{"formula": "interstitial C near the interface of SiO2 on the polar faces of 4H-SiC", "case": "4.2 Å into the 4H-SiC from interface 1, the Si face, (0001), of 4H-SiC against SiO2, bonded to 1 C + 2 Si at charge +2, bonded to 1 C + 3 Si at charge -2", "xc": "HISS", "remark": "one site in one model; shallow levels aren't counted; a lower state of another sort isn't counted; its depth differs with its charge", "equilibrium defect charge at E_F − E_V = 0, referenced to the 4H-SiC valence band [e]": 2, "stable charge state for E_F at the 4H-SiC conduction band minimum [e]": -1}